{"formula": "monoclinic Na₃LiZr₂Se₆", "sg": "C2/m, monoclinic", "xc": "HSE", "remark": "doubtful: it includes the strain energy of another functional's geometry", "mixing energy relative to Na₂ZrSe₃ and Li₂ZrSe₃ in the C2/m structure [meV atom⁻¹]": 8.149}
{"formula": "orthorhombic WCoPt", "sg": "Imm2, orthorhombic", "xc": "GGA-PBEsol", "wavenumber of the lowest-lying optical phonon at the Brillouin zone centre (negative if imaginary) [cm⁻¹]": 123.5}
{"formula": "ZrTa2Nb2", "sg": "C2/m", "xc": "GGA-PBEsol", "electronic DOS in a window of about ±0.2 eV centered on the Fermi energy [states/eV per atom]": 1.547, "Voigt–Reuss–Hill shear modulus [GPa]": 39.60, "Young's modulus (Voigt–Reuss–Hill average) [GPa]": 110.0, "Voigt-Reuss-Hill Poisson ratio ν_VRH": 0.388, "isotropic aggregate VP [km/s]": 4.331, "aggregate shear-wave velocity VS [km/s]": 1.850}
{"formula": "Na2ThSnS4", "sg": "P2/m", "xc": "MGGAC", "effective mass of electrons [m₀]": 1.00}